We ran hybrid DFT (HSE06) on BaZn2Sb2 (Pnma) and found that its computed smallest direct gap is 0.294 eV.
When the Pb_Al defect (site 1 of 3) in Hf2CoAl8 (Cmmm) (substitution level 1/24) is calculated with hybrid DFT (HSE06), the substitution energy is 2.0 eV.
We ran vdW-DF-C09 on the Pt2Cu3 (001) surface (P4_2/m) (thickness t = 7.6 Å) and found that its density of states within about 0.2 eV of the Fermi level is 0.754 states/eV per atom.
When the V_C^0 defect (site 3 of 4) in M-carbon (C) (C2/m) (32-site supercell, all Δμ = 0 relative to the elemental phases) is calculated with PBEsol+D3 (remark: doubtful: it includes the strain energy of another functional's geometry), the defect formation energy is 6.1 eV.